According to r²SCAN+rVV10, the etch step (*O)2SiF2 + CHF3(g) → (*O)SiF3 + *OCHF2 (CHF3 breaking the Si-O back bond; once the site has reacted with 1 HF) on α-cristobalite SiO2(101) with 4.9 single silanols per nm² (1.63 nm² cell) has a change in the cell's outward dipole (with the products adsorbed, from the surface before the step) of 0.04 e Å.
According to HSE06 on r²SCAN geometries, an O atom (bonded to 1 In and 3 Zn; 3.16 Å from the defect) at an O vacancy (charge +2; the missing O was bonded to 1 In, 1 Ga and 1 Zn; nearest metals Ga at 2.3 Å, Zn at 2.4 Å, In at 2.5 Å, Ga at 2.7 Å and Zn at 3.2 Å) in amorphous In-Ga-Zn oxide (In:Ga:Zn = 1:3:6) (remark: such values missed their lab check; a learned potential made the glass) has a quadrupole coupling C_Q of ¹⁷O of -2.76 MHz.
According to DFT-PBEsol, wurtzite AlN with Mg on 16.7% of the cation sites and Zr on 16.7% of the cation sites ((0001) film at +3% biaxial strain, one quasi-random Al32Mg8Zr8N48 cell, single domain) (remark: not checked against measurements) has a piezoelectric constant e33 of 3.70 C/m², a piezoelectric constant e31 of -0.67 C/m², a piezoelectric constant e15 of -0.12 C/m² and a piezoelectric constant e31,f of a clamped film of -3.97 C/m².
According to r²SCAN+rVV10//rev-vdW-DF2, CH2CCH2 adsorbed on Ir(211) (remark: the same calculation in rev-vdW-DF2 missed its lab check on binding energies) has a harmonic free energy of adsorption at 10 Pa (200 °C) of -1.97 eV, a harmonic free energy of adsorption at 10 Pa (300 °C) of -1.69 eV and a harmonic free energy of adsorption at 10 Pa (400 °C) of -1.41 eV.
According to rev-vdW-DF2, the band of the C-C stretch of CH bonded to two C and Hf (mixed with the bend of CH bonded to two C and Hf; the 2nd highest in wavenumber of 4 such; 2 modes per cell) at the reacting site after the step O-H* + Hf(MeCp)2Me(OMe) → O-Hf(MeCp)2(OMe)* + CH4 on hydroxylated α-Al2O3(0001), with 15.3 bridging OH per nm² (1.4 nm² cell) (remark: not checked against measurements; the product may have lower forms) has an infrared intensity (per cell, field normal to the surface) of 0.2 km/mol.
At the transition-state theory on RPBE//r²SCAN+rVV10 level, the etch step (*Ge)2(*SiCl)GeCl + HCl(g) → (*Ge)(*SiCl)GeCl2 + *GeH (HCl breaking the Ge-Ge back bond) on Si0.5Ge0.5(100)-(2×1), with one Cl on each dimer atom (at the Ge that starts bonded to Cl at 2.16, Ge at 2.44, Ge at 2.45 and Si at 2.47 Å, whose 2.45 Å bond breaks, 1.22 nm² cell) (remark: r2SCAN+rVV10 missed its lab check on barriers; a lower path may exist; one random arrangement of the alloy) shows a log10 of the rate of crossing the barrier in s⁻¹ (from the gas at 1 Torr, per free site, 25 °C) of -34.0, a log10 of the rate of crossing the barrier in s⁻¹ (from the gas at 1 Torr, per free site, 250 °C) of -18.2 and a log10 of the rate of crossing the barrier in s⁻¹ (from the gas at 1 Torr, per free site, 600 °C) of -9.6.
At the r²SCAN+SOC + Boltzmann transport with a constant mean free path level, Pd5B2 (C2/c, no. 15) (crystal structure from r²SCAN, cell edges b, c, a in order of increasing length) (remark: the same calculation in r2SCAN missed its lab check; a component's sign depends on the scattering that is assumed) shows an ordinary weak-field Hall coefficient at 295 K (negative if electron-like) (averaged over directions) of 1.03 ×10⁻¹⁰ m³/C.
At the r²SCAN+rVV10//rev-vdW-DF2 level, solid Ni(C6H14NO)2 (C6H14NO has SMILES CN(C)C(C)(C)C[O-]) (molecular solid, Pbca (No. 61), 4 formula units per unit cell) (remark: the same calculation in rev-vdW-DF2 missed its lab check on differences between like compounds) shows a static sublimation energy (no vibrations) of 136.9 kJ/mol and a sublimation enthalpy at 298 K of 132.0 kJ/mol.
According to DFT-r2SCAN, the 90° Shockley partial dislocation on the basal plane in ZnO (zinc(II) oxide) (P63mc, no. 186) (Burgers vector 1/3⟨1-100⟩, line along ⟨11-20⟩, glide plane (0001), core structure: glide set, unreconstructed, dipole array with cores 15 Å apart) (remark: not checked against measurements; the cell has little or no gap, so it may not be converged) has a core energy (core radius b, mean of the O and Zn cores) of 0.478 eV/Å and a line energy (core, elastic and stacking fault parts, mean of the O and Zn cores) of 0.755 eV/Å.
According to optB88-vdW//rev-vdW-DF2, CH2CCHC adsorbed on the Al/Ir-terminated IrAl(110) surface (remark: the same calculation in rev-vdW-DF2 missed its lab check) has a formation energy (against CH4(g) and H2(g)) of 5.15 eV.
At the ωB97X-D3(BJ) level, gaseous MoF2⁺ (quartet, cation of: molybdenum difluoride) shows a harmonic wavenumber (mode 1 of 3 in ascending order) of 162 cm-1, a harmonic wavenumber (mode 2 of 3 in ascending order) of 775 cm-1 and a harmonic wavenumber (mode 3 of 3 in ascending order) of 778 cm-1.
At the ωB97X-D3(BJ) level, gaseous SnH3(SiMe3)⁺ (doublet, cation of: trihydrido(trimethylsilyl)tin) shows a Sn-H distance (center to ligand) of 1.689 Å, a Sn-Si distance of 2.814 Å, a H-Sn-H angle of 117 degrees and a H-Sn-Si angle of 100 degrees.
At the PBEsol ΔSCF on r²SCAN+rVV10 geometries level, a surface Ru atom (bonded to 6 Al and 4 Ru, and to N and Si of the adsorbate; 0.2 Å above the adsorbate-free surface's top heavy atom; one of 2 alike) beside intact adsorbed SiH2(NMe2)2 on bare, unpassivated (110) RuAl (coverage = 1.00/nm2) (remark: its lab check passed, but had no case like this; at best metastable, as a reacted form is lower) shows a core-level Ru 3d5/2 binding-energy shift (relative to the substrate's own line) of 0.32 eV.
According to r²SCAN+rVV10//rev-vdW-DF2, the reaction between surface-bound TaNI2 and one hydrogen adatom to give TaNI and HI, both adsorbed, on the N-terminated (10-11) face of epsilon-phase TaN (remark: this method puts whole depositions too far uphill) has a reaction energy (each species adsorbed separately) of 2.60 eV.
At the harmonic transition-state theory on rev-vdW-DF2 level, decomposition of adsorbed CH3C(O)2CHC(CH3)O to adsorbed CH3C(CH)O and adsorbed CH3C(O)O on the Ru(0001) surface (remark: this method missed its lab check on barriers) shows a log10 of the forward rate constant in s⁻¹ (200 °C) of 9.8, a log10 of the forward rate constant in s⁻¹ (300 °C) of 10.5, a log10 of the forward rate constant in s⁻¹ (400 °C) of 11.0 and a log10 of the backward rate constant in s⁻¹ (300 °C, per site at unit coverages) of -1.9.
At the DFT-r2SCAN level, wz-AlN with a cation-site Sc concentration of 8.33% ((0001) thin film under 0% biaxial strain, one quasirandom Al44Sc4N48 supercell) (remark: not checked against measurements) shows a longitudinal sound speed along c at open circuit of 10.49 km/s.
According to HSE06-D3(BJ)//r²SCAN+rVV10, the reaction C6H11O* + H2 → C6H12O + H* at a full inhibitor layer of 3-hexyne (bound by hexyne + H* → C6H11*; 2.8 per nm²) on Cu2O(100) model of the Cu native oxide, with 5.6 bridging OH sites per nm² (supercell area of 1.43 nm²) (remark: r2SCAN+rVV10 missed its lab check on layers' densities and losses; an unconfirmed saddle) has an activation barrier (from the adsorbed state) of 1.06 eV and a transition-state energy (relative to the separated reactants) of 1.01 eV.
According to harmonic transition-state theory on RPBE//rev-vdW-DF2, CH3C(C)CH* → CH3CC* + CH* on Al-terminated Al3Ti(110) has a log10 of the forward rate constant in s⁻¹ (200 °C) of -3.7, a log10 of the forward rate constant in s⁻¹ (300 °C) of -0.8, a log10 of the forward rate constant in s⁻¹ (400 °C) of 1.2 and a log10 of the backward rate constant in s⁻¹ (300 °C, per site at unit coverages) of 6.6.
According to DFT-r2SCAN, F(i) in zinc-blende gallium(III) arsenide (in the q = -1 charge state) has a distance from F to Ga (the 4 nearest Ga) of 2.31 Å, a stretching force constant between F and Ga (the 4 nearest Ga) of -0.9 eV/Å², a distance from F to As (the 6 nearest As) of 2.91 Å and a stretching force constant between F and As (the 6 nearest As) of 1.8 eV/Å².
According to DD-RSH-CAM, interstitial Ni in InAl7N8 (Cm) (an ordered alloy) (remark: a lower state may be missing; less sure for a partly filled d or f shell; this method missed its lab check) has a transition level above valence band (+2/+1) of 3.26 eV, a transition level below conduction band (+2/+1) of 1.97 eV, a transition level above valence band (+1/0) of 4.91 eV and a transition level below conduction band (+1/0) of 0.32 eV.
According to r²SCAN+rVV10, the Ru monomer on Ta(110) with a quarter of the first-layer atoms replaced by Ni (remark: not checked against measurements; the slab's magnetism may be an artefact; the added element's arrangement is assumed) has a hopping diffusion barrier in the easiest direction of 1.168 eV and a barrier for exchange with a surface atom of 0.172 eV.
According to ωB97M-V//ωB97X-D3(BJ), the gas-phase dissociation AuMe(PMe3)⁺ → Au(PMe3)⁺ + CH3 (remark: not checked against measurements) has a dissociation energy at 0 K of 1.09 eV.
At the ωB97M-V/SMD//B3LYP-D4 with no outer waters level, [Cu(CH5N)(H2O)5]²⁺ in aqueous solution (octahedral, doublet, ligand bound by 1 amine N; ligand, in any protonation state: methylamine) shows a HOMO energy of -10.697 eV, a LUMO energy (may be a diffuse state) of -0.846 eV, a continuum solvation energy of -884.0 kJ/mol and a dipole moment (about the center of mass) of 4.36 D.
According to CCSD(T)//ωB97X-D3(BJ), the gas-phase ion-pair formation e⁻ + SnH3(OMe) → SnH3⁻ + OCH3⁺ (rearranged) + e⁻ (remark: not checked against measurements) has a thermochemical threshold energy at 0 K of 8.61 eV.
At the optB88-vdW//rev-vdW-DF2 level, the reaction BO* → B* + O* on Al-terminated γ-TiAl(110) (remark: not checked against measurements) shows a reaction energy (each species adsorbed separately) of -0.36 eV.
At the LC-ωPBE-D3(BJ)/SMD//B3LYP-D4 level, the aqueous hydrolysis of the germanium model compound Ge(OH)3-GeH3 at the Ge-Ge bond (competing direct path, no adduct formed, not the lowest path found, 3 extra explicit waters, pure water) (remark: this method missed its lab check; ωB97M-V's barriers for Ge and SiGe are far above those from measured etch rates) shows a Gibbs energy barrier at 25 °C (largest rise from the reactants or any minimum reached first) of 168.7 kJ/mol.
According to RPBE on rescaled r²SCAN geometries, the Mn_Al–Mn_Al defect pair in Al (aluminum) (Fm-3m, no. 225) (108-site supercell, 2.86 Å apart, on lattice sites 2.82 Å apart, sharing 4 host neighbours, parallel moments) (remark: the same calculation in r2SCAN missed its lab check on indium's pairs in Cu and Ag; takes r2SCAN's k-mesh correction, which is too large for this functional; may not be converged with the k-mesh) has a binding energy (positive if they attract) of 0.001 eV.
According to ωB97M-V//ωB97X-D3(BJ), the gas-phase dissociative electron attachment e⁻ + PCl2(OiPr) → PCl2 + OiPr⁻ (remark: not checked against measurements) has a thermochemical threshold energy at 0 K of 2.14 eV.
According to ωB97X-D3(BJ), gaseous PMe2(NEt2)⁺ (doublet, cation of: (diethylamino)dimethylphosphine) has a zero-point energy of 5.926 eV.
At the RPBE level, O2(ads) on clean Ni(111) (molecular adsorption, coverage 1.20 nm⁻²) (remark: the same calculation in r2SCAN+rVV10 missed its lab check; at best metastable, as a reacted form is lower in r2SCAN+rVV10) shows an adsorption energy (negative if bound) of -1.01 eV.
According to HSE06//r²SCAN+rVV10, a rearranged form of amorphous InGaZnO4 with OH, after adsorbing 1.7 HCl per nm² (1.16 nm² cell) (remark: a rebuilt layer, which a real surface needn't reach; one patch of a glass that a learned potential made) has a shift of the vacuum level from the unmodified surface (against the potential deep in the slab) of 0.40 eV.
At the r²SCAN with HSE06 band edges level, Ru(Nb) in B-niobium(V) oxide (C2/c, no. 15) (remark: less sure for a partly filled d or f shell; the host's gap is unsure) shows a transition level above valence band (+1/0) of 1.52 eV, a transition level below conduction band (+1/0) of 2.54 eV, a transition level above valence band (0/-1) of 2.64 eV, a transition level below conduction band (0/-1) of 1.42 eV, a transition level above valence band (-1/-2) of 3.08 eV and a transition level below conduction band (-1/-2) of 0.98 eV.